First-principles data

Formula & System & Theory & Remark & Result \\
\hline
reaction Ti(CH3NCH2)(N(CH3)2)* → Ti(N(CH3)2)* + CH3NCH2* on N/Ti-terminated TiN(100) & - & r²SCAN+rVV10//rev-vdW-DF2 & the same calculation in rev-vdW-DF2 missed its lab check; the top lies below the separated reactants or products & transition-state energy relative to the adsorbed reactant 2.22 eV \\
gaseous TaCl2Br & name: bromodichlorotantalum & ωB97M-V without VV10//ωB97X-D3(BJ) & not checked against measurements; a ground state's spin is unsure & isotropic static electronic polarizability 14.3 Å^3 \\
NH₂* → NH* + H* on Si-terminated TiSi(210) (b < c < a) & - & r²SCAN+rVV10//rev-vdW-DF2 & the same calculation in rev-vdW-DF2 missed its lab check & transition-state energy relative to the adsorbed reactant 0.94 eV \\
F-for-O substitution in amorphous In-Zn oxide with 1 In to every 1 Zn & O site, first coordination shell in the undefected structure: 3 In at 2.08, 2.12, 2.15 Å & DFT (r2SCAN) & a learned potential made the glass; not checked against measurements; one site in one model; may include the glass's own relaxation; in a larger cell the conduction band may take its electrons & transition level (+/-) below E_c -0.67 eV \\
H loss from adsorbed CH₂C(CH)NH₂ to give CH₂C(C)NH₂* and H* on β-Mo₂N(001) with Mo/N termination & - & rev-vdW-DF2 & the program warned about an electronic state & C-H bond length in the transition state (breaking bond) 1.61 Å; modulus of the imaginary harmonic frequency of the transition structure on a rigid slab 720 cm⁻¹; Bader charge on the adsorbate in the transition state (net) -1.07 e; E_ZPE(TS) − E_ZPE(IS) -0.10 eV \\
OSG (SiCOH) with two methyl groups per three Si atoms (modeled as Si₂₇C₁₈O₄₅H₅₄) & reaction Si-O + H2S → Si-SH + H-O of one molecule with one Si-O bond, attack on Si bonded to 3 O and 1 C, cleaving one typical 1.62 Å bond to O that bridges 2 Si at 150° & transition-state theory on r²SCAN+rVV10 & not checked against measurements; the glass is a bond-switching model; rough, as the saddle's unstable mode wasn't resolved; no tunnelling or back reaction & decadic logarithm of the kinetic prefactor in s⁻¹ with the zero-point vibrational term at 25 °C 10.9; common logarithm of the rate constant in s⁻¹ at T = 400 °C, given a molecule neighboring the bond -5.2; reaction rate per bond at 400 °C in equilibrium with a gas reservoir at 1 bar (log10 of the value in s⁻¹) -10.3; decadic logarithm of the kinetic prefactor in s⁻¹ with the zero-point vibrational term at 400 °C 11.3; common logarithm of the rate constant in s⁻¹ at T = 900 °C, given a molecule neighboring the bond 1.9; reaction rate per bond at 900 °C in equilibrium with a gas reservoir at 1 bar (log10 of the value in s⁻¹) -3.8 \\
pristine Mo(110) & surface Mo atom (bonded to 10 Mo, and to Si of the adsorbate; 0.1 Å above the adsorbate-free surface's top heavy atom) beside reacted SiMe3(NMe2) (split into C4H12NSi (on Mo) and CH3 (on Mo)), coverage = 0.89/nm2 & RPBE ΔSCF on r²SCAN+rVV10 geometries & its lab check passed, but had no case like this; other products may be lower & binding energy of the Mo 3d5/2 photoemission line (zero at the Fermi level, calibrated using one measured line) 227.78 eV; ΔBE(Mo 3d5/2) vs. the substrate peak -0.12 eV \\
clean amorphous InGaZnO₄ with adsorbed CF₂ & molecular adsorption, coverage 0.86 nm⁻² & r²SCAN+rVV10 & one small patch, and a learned potential made the glass; at best metastable, as a reacted form is lower in r2SCAN+rVV10; a bond of the surface opens & shortest adsorbate–surface C–Ga distance 2.02 Å; shortest adsorbate–surface C–O distance 1.35 Å; maximum change in C–F bond length upon adsorption 0.106 Å \\
Co impurity at the bcc W Σ9 (114)[11̄0] symmetric tilt GB & W-site substitution, solute areal density 1.17 nm⁻² & PBEsol + Landauer transport & the same calculation in r2SCAN missed its lab check on pure metals' clean boundaries; the functionals differ widely on the added resistance; what a magnetic solute adds depends strongly on the functional; the functionals differ on the solute's moment; may not be converged; its magnetic state is unsure & specific resistance of the spin-up channel 2.62 fΩ m²; specific resistance for spin-down electrons 2.62 fΩ m² \\
gas-phase reaction AlH2(Me-amd) → AlH2(CH3NC(CH3)NCH2) + H & Me-amd: N,N'-dimethylacetamidinate & a collision-limit estimate on ωB97M(2)//PBE0-D3(BJ) with Lindemann falloff & not checked against measurements & decadic logarithm of the maximum rate coefficient in s⁻¹ at 300 °C in 100 Pa of N₂ -17.3 \\
substitutional Ge at the Mo site 2.4 Å below the Si-terminated Mo₃Si(110) surface & - & r²SCAN+rVV10 on rescaled rev-vdW-DF2 geometries & the same calculation in rev-vdW-DF2 missed its lab check on pure metals & ΔE_sub (Ge from Ge(s), Mo to Mo(s)) 1.85 eV; segregation energy ΔE_seg referenced to a like site 4.1 Å beneath the surface (negative values favour this site) 0.03 eV \\
MoO₂Cl₂ on F-terminated monoclinic HfO₂(1̄11), 18.3 F per nm² & molecular adsorption, coverage 0.76 nm⁻² & RPBE-D3//r²SCAN+rVV10 & not checked against measurements; the surface is metastable, as it has a lower form; a bond of the surface opens & adsorption energy (negative if bound) -0.65 eV \\
C₂H₂* dissociation to 2 CH* on Co(0001) & - & RPBE//rev-vdW-DF2 & not checked against measurements & reaction energy at infinite separation of the adsorbed species 0.56 eV \\
gaseous MnO3⁺ & triplet, rearranged, cation of: manganese trioxide & ωB97X-D3(BJ) & - & stockholder (Hirshfeld) charge on Mn 0.91 e; lowest Hirshfeld partial charge on any O atom -0.14 e; most positive stockholder (Hirshfeld) charge of any O atom 0.12 e; integrated spin density on the Mn atom (Hirshfeld partitioning) 3.45; minimum Hirshfeld spin population on any O atom -0.71; maximum Hirshfeld spin population on a single O atom -0.02 \\
amorphous In-Ga-Zn-O (In:Ga:Zn = 2:1:1) & O atom (bonded to 2 In and 1 Ga; 2.99 Å from the defect) at an O vacancy holding two H (charge 0; as two H on metals; the missing O was bonded to 2 Ga and 1 Zn; nearest metals Ga at 1.9 Å, Zn at 1.9 Å, Ga at 2.2 Å, Ga at 2.8 Å and In at 3.6 Å) & DFT (r2SCAN) & not checked against measurements; a learned potential made the glass; includes a lasting rearrangement of the glass; with the core hole its sign may differ & initial-state O 1s core-level binding energy shift relative to the O average in the defect-free film 0.04 eV; initial-state O 1s core-level shift (CLS) from the same atom's binding energy in the pristine structure 0.02 eV \\
an isolated pair of neutral Si and Zr atoms & lowest electronic state found, head-on collision, by centre-of-mass energy & scalar-relativistic r²SCAN & not checked against measurements & apsis of the collision at 300 eV 0.755 Å; apsis of the collision at 1000 eV 0.517 Å; apsis of the collision at 3000 eV 0.343 Å \\
(101) surface of α-cristobalite SiO₂ with a single-silanol density of 4.9 nm⁻² & C atom (in C10H18HfNO; bonded to 3 H and N; one of 2 alike) of the adsorbed product of the step O-Hf(C5H5)(NMe2)2* + iPrOH → O-Hf(C5H5)(NMe2)(OiPr)* + HNMe2 (earlier: HfCp(NMe2)3 binds at O-H and loses NMe2 as HNMe2), coverage = 0.61/nm2 & HSE06 ΔSCF on r²SCAN+rVV10 geometries & its lab check passed, but had no case like this; the product may have lower forms & C 1s core-level binding energy (CLBE, from the surface's pre-adsorption vacuum level, aligned to one measured peak) 290.89 eV \\
regular zinc-oxygen bond near the interface of amorphous SiO₂ on amorphous InGaZnO₄ & 0.6 Å into the amorphous SiO2 from interface 1, total charge 0, reaction: Zn-O + HF → Zn-F + H-O & r²SCAN + harmonic transition-state theory & one path at one site in one model; only H's modes are counted, with one too many at the saddle; no tunnelling; not checked against measurements & ratio of forward rate constants for H and D, k_f(H)/k_f(D), at 125 °C 1.3; ratio of forward rate constants for H and D, k_f(H)/k_f(D), at 400 °C 1.2 \\
conversion of adsorbed CCHCH₂CO and adsorbed oxygen into adsorbed CCHCHCO and adsorbed OH on Ru(0001) & - & harmonic transition-state theory on rev-vdW-DF2 & this method missed its lab check on barriers & log10 of the site-normalized forward rate constant in s⁻¹ at unit coverages, 200 °C 0.9; log10 of the site-normalized forward rate constant in s⁻¹ at unit coverages, 300 °C 3.1; log10 of the site-normalized forward rate constant in s⁻¹ at unit coverages, 400 °C 4.6; log10 of the backward rate constant in site⁻¹ s⁻¹ at 300 °C and unit coverages 5.1 \\
Ir(CH₂CCH₂)(CO)₃ adsorbate on Ir(211) & - & optB88-vdW//rev-vdW-DF2 & the same calculation in rev-vdW-DF2 missed its lab check; some starts fell apart, so it may be short-lived & formation energy (reference phases: Ir(s), CH₄(g), H₂O(g), H₂(g)) 5.16 eV \\
reaction Ti(N(CH3)2)2(Cp)* → Ti(N(CH3)2)(Cp)* + N(CH3)2* on Si-terminated C49-TiSi2(021) (axes a < c < b) & - & optB88-vdW//rev-vdW-DF2 & the same calculation in rev-vdW-DF2 missed its lab check; the saddle has no imaginary mode on a rigid slab & transition-state energy relative to the adsorbed reactant 0.13 eV \\
Si nitride Si-N scission by H₃PO₄ (Si(OH)₃-NH₂ cluster, aqueous phase) & with 3 extra explicit water molecules and 1 M etchant, via an associative route & r²SCAN-D4/SMD//B3LYP-D4 & this method missed its lab check; the change with temperature is unreliable; ωB97M-V's Si-N barriers are far below those from measured etch rates & log₁₀(k_TST/s⁻¹) per bond (80 °C, [etchant] = 1 M) 9.1; log₁₀(k_TST/s⁻¹) per bond (160 °C, [etchant] = 1 M) 9.9 \\
AlN(10-10), with one NH2 on each top Al and one H on each top N & etch step *Al + *NH2 + HF(g) → *Al-F + NH3(g) (HF turning NH2 into NH3), 0.93 nm² cell & rev-vdW-DF2//r²SCAN+rVV10 & not checked against measurements; a higher saddle may lie on the way; the saddle covers only a later part of the step & activation energy E_a referenced to the path's starting point 0.61 eV; E(TS) − E(separated reactants) -0.47 eV \\
Pca2₁ ZrO₂ with 6.25% Al on cation sites, compensated by vacancies on 1.56% of O sites & (001)-oriented film at -1% epitaxial strain, biaxial, one Zr₃₀Al₂O₆₃ special quasirandom structure, uniform switching through the Pbcm phase, oxygen ions passing through the cation planes & HSE06 on r²SCAN+rVV10 geometries & not checked against measurements & activation barrier for ferroelectric switching 151.7 meV per formula unit \\
Ag substituting for one Al atom at a depth of 2.8 Å in Al-terminated RuAl(100) & - & rev-vdW-DF2 & this method missed its lab check on pure metals & ΔE_sub (Ag from Ag(s), Al to Al(s)) 3.04 eV; segregation energy ΔE_seg referenced to a like site 5.8 Å beneath the surface (negative values favour this site) -0.32 eV \\
CH₃CH₂CHC on Co/Si-terminated CoSi₂(110) & - & rev-vdW-DF2 & - & shortest C-Si distance (adsorbate C, surface Si) 1.89 Å; longest intra-adsorbate C-C bond length 1.54 Å \\
hydrogenated amorphous SiC with 42 atomic percent hydrogen (simulated as Si₄₀C₄₄H₆₀) & reaction Si-CH3 + NH3 → Si-NH2 + CH4 of one molecule with one Si-CH3 bond, attack at Si in 4-fold C coordination, breaking a typical 1.89 Å bond to C, which has 3 H and 1 Si nearest neighbors and bond angles of 111°, 111° and 112° with that bond & transition-state theory on r²SCAN+rVV10 & not checked against measurements; the glass is a bond-switching model; no tunnelling or back reaction & decadic logarithm of the kinetic prefactor in s⁻¹ with the zero-point vibrational term at 900 °C 13.5 \\
polar orthorhombic (Pca21) HfO2 with Ti on 6.25% of the cation sites & (001) film at -1% biaxial strain, one quasi-random Hf30Ti2O64 cell, uniform polarization reversal with oxygen crossing the cation planes, through Pbcm & DFT (r2SCAN) & not checked against measurements & activation barrier for ferroelectric switching 160.7 meV per formula unit; ΔE(reversed − initial), same dopant site occupancy 0.1 meV per formula unit; half of the polarisation reversal 2P_s along the c-axis 68.9 μC cm⁻² \\
the aqueous equilibrium [Cu(H2O)6]²⁺ + C2H4N4 ⇌ [Cu(C2H4N4)(H2O)5]²⁺ + H2O & ligand, in any protonation state: 3-amino-1,2,4-triazole & r²SCAN-D4/SMD//B3LYP-D4 with no outer waters & the same calculation in ωB97M-V/SMD missed its lab check; the method's mean absolute error on like measurements is 8.8 log units & decadic logarithm of the complexation constant at 25 °C 5.8 \\
the aqueous cleavage of the Nb-O bond of NbO(OH)2-ONbO(OH)2 (a cluster model of Nb2O5) by HF with H3O⁺ & 3 further explicit waters, etchant at 1 mol/L, its parts already together, a second alternative to the lowest path found, a path on which the metal first binds the new group & ωB97M-V/SMD//B3LYP-D4 & this method missed its lab check; rough, as a constrained structure stands in for a saddle; the metal has fewer neighbors than in many solids, so may react far more easily than its film; the metal may hold too few waters; ωB97M-V's barriers on metals are below measured ones; forms with a further bridge, which can be much lower, were left out & Δ‡G at 25 °C (greatest increase from the reactants or any preceding local minimum) 53.6 kJ/mol \\
2H-MoTe2 (P63/mmc) with As on 2.08% of the Te sites (5.4×10²⁰ cm⁻³) & bulk layered crystal, periodic array of neutral dopants, at the undoped r2SCAN+rVV10 lattice, no spin-orbit coupling & LAK on r²SCAN+rVV10 geometries & not checked against measurements & projection of the CBM state onto As 0.2 %; conduction band edge spin splitting (minority minus majority) 0.009 eV \\
gas-phase reaction CH3CH2CCH → CH2CCH + CH3 & - & ωB97M(2)//PBE0-D3(BJ) & - & ΔH_r(T = 298 K) 337.4 kJ/mol \\